Chlorine diffusing interstitially in rutile tin(IV) oxide (q = -1) was studied in RPA+ on r2SCAN's orbitals (remark: this method missed its lab check), where its barrier height for migration in the [0 0 1] direction equals 0.17 eV.

Calcium diffusing interstitially in wurtzite zinc monoxide (q = +2) was studied in RPA+ on r2SCAN's orbitals (remark: In r2SCAN a form with the displaced host atom further from the guest, or the host further rearranged, lies up to 0.3 eV below the lowest compact form; this method missed its lab check), where its activation energy for migration in the (0 0 1) plane equals 0.47 eV.

In migration by the interstitial mechanism in HfO2 (monoclinic, charge +3) was studied in RPA+ on HSE06's orbitals (remark: this method missed its lab check), where its activation energy for migration in the (-1 0 2) plane equals 2.53 eV.

Within CCSD(T) embedded in RPA+, C migration by the interstitial mechanism in Y3Al5O12 (garnet, charge +4) (remark: this method missed its lab check) is found to have an Em (3D) of 2.19 eV.

Within HSE, V(Br) migration in rock-salt lithium bromide (q = +1) is found to have an energy barrier of the shortest elementary jump (3.87 Å) of 0.64 eV.

Within HSE06 on a learned potential's paths, chlorine diffusing interstitially in dipotassium tetrachloroplatinate in #123 (ion charge: -1, path: the easiest) is found to have a migration energy ΔEm of 0.96 eV.

Within HSE, Cr migration by the interstitial mechanism in GeO2 in P3121 (α-quartz, charge +3, unpaired electrons: 3) is found to have a ΔEm ([0 0 1] direction) of 0.66 eV.

Within CCSD(T) embedded in RPA+, boron diffusing interstitially in tetragonal zirconium(IV) oxide (q = +3) (remark: With this defect the whole of the smaller supercell can distort from the tetragonal structure, and fall in r2SCAN by 0.2 eV; In earlier runs, with structures that HSE06 relaxed itself, its barrier was 1.13 eV, so r2SCAN's may not suit this or the later methods; this method missed its lab check) is found to have an activation energy for migration in the (0 0 1) plane of 1.32 eV.

Within HSE, lithium diffusing interstitially in anatase titanium(IV) oxide (q = +1) (remark: this method missed its lab check) is found to have an Em (3D) of 0.59 eV.

Within r²SCAN, hydrogen diffusing interstitially in wurtzite beryllium monoxide in #186 (q = +1) is found to have a (0 0 1) in-plane migration barrier of 0.72 eV and an upper bound to the energy barrier for migration in three dimensions of 0.85 eV.

Indium diffusing interstitially in zinc-blende aluminium arsenide in #216 (q = +1) was studied in HSE, where its Em (3D) equals 0.67 eV.

Within r²SCAN, iron diffusing interstitially in diamond-cubic carbon in #227 (q = 0, unpaired electrons: 2) is found to have an Em (3D) of 1.11 eV.

Sodium diffusing interstitially in diamond-cubic elemental silicon (q = +1) was studied in RPA+ on r2SCAN's orbitals, where its Em (3D) equals 1.19 eV.

Within r²SCAN, tantalum diffusing interstitially in diamond-cubic germanium (q = +2, unpaired electrons: 3) is found to have an Em (3D) of 1.34 eV.

Within r²SCAN, molybdenum diffusing interstitially in zinc-blende cadmium(II) telluride (q = +1, unpaired electrons: 5) (remark: this method missed its lab check) is found to have an Em (3D) of 0.23 eV.

Aluminum diffusing interstitially in ordered ferroelectric hafnium zirconate (q = +3) was studied in HSE (remark: this method missed its lab check), where its barrier height for migration in the [1 0 0] direction equals 2.35 eV.

Within r²SCAN, vacancy-assisted diffusion of substitutional titanium on gallium sites in zinc-blende gallium monoarsenide (q = -2) (remark: this method missed its lab check) is found to have an Em (3D) of 1.85 eV.

Vacancy-assisted diffusion of substitutional fluorine on oxygen sites in zircon-type hafnium(IV) silicate (q = +1) was studied in RPA+ on HSE06's orbitals (remark: In earlier runs, with structures that HSE06 relaxed itself, its barrier was 4.30 eV, so r2SCAN's may not suit this or the later methods; this method missed its lab check), where its Em (3D) equals 4.41 eV.

Hydrogen diffusing interstitially in zinc-blende gallium monophosphide in #216 (q = -1) was studied in r²SCAN, where its Em (3D) equals 0.96 eV.

V(La) migration in lanthanum(III) tungstate in #15 (ion charge: 3, path: the easiest) was studied in r2SCAN on a learned potential's paths, where its migration energy ΔEm equals 1.59 eV.

In migration by the interstitial mechanism in ZnSe (zinc-blende, charge +1) was studied in r²SCAN (remark: this method missed its lab check), where its Em (3D) equals 0.48 eV.

Within r2SCAN on a learned potential's paths, oxygen diffusing interstitially in In1 O1 Sc2 in #63 (path: the easiest) is found to have a migration energy ΔEm of 1.20 eV.

Within r²SCAN, Al migration by the interstitial mechanism in Si2N2O in Cmc21 (orthorhombic, charge +3) is found to have a ΔEm ([0 0 1] direction) of 0.82 eV, an upper-bound migration barrier for 2D percolation within the (1 0 0) plane of 3.52 eV and an upper bound to the energy barrier for migration in three dimensions of 3.69 eV.

Vacancy-assisted diffusion of substitutional manganese on nickel sites in orthorhombic nickel monosilicide in #62 was studied in r²SCAN, where its Em (3D) equals 2.50 eV and its highest transition-state energy among solute hops equals 1.79 eV.